According to rev-vdW-DF2//r²SCAN+rVV10, the reaction Zr* + 4 F* + CO(g) → Zr vacancy + ZrF4(CO)(g) at a top Zr atom (originally bonded to 6 F) on β-ZrF4(100) surface (A = 1.54 nm² per surface cell) (remark: not checked against measurements) has an energy of the overall reaction per atom removed of 2.29 eV.
At the RPBE//r²SCAN+rVV10 level, the reaction In* + 3 HCl(g) + NMe3(g) → In vacancy holding 3 H + InCl3(NMe3)(g) at a top In atom (originally bonded to 5 O) on clean (111) surface of bixbyite In2O3 (A = 1.78 nm² per surface cell) (remark: not checked against measurements; the last uptake includes an O atom's return to its site) shows an energy of the overall reaction per atom removed of -2.50 eV.